Simulation summary

Compound  Space group  System  Theory  Result
trigonal HgPbS2  P3m1  -  DFT (LDA)  formation energy -0.3 eV per atom
cubic F6LiScTl2  Fm-3m  at p = 6 GPa  MACE-MPA-0 (machine-learned potential)  shear modulus (Hill average) 25.33 GPa; Young's modulus (Hill average) 67.36 GPa; elastic constant C11 89.11 GPa; elastic constant C12 54.49 GPa; elastic constant C44 32.69 GPa; Poisson's ratio (Hill average) 0.330
monoclinic InN8ScY6  C2/m  -  DFT (LDA)  formation energy -1.9 eV per atom
Ca2HfSnO6  Fm-3m  on the lattice of Sr2HfSnO6  DFT-PBE  hole mass (harmonic mean over directions) 1.293 m_e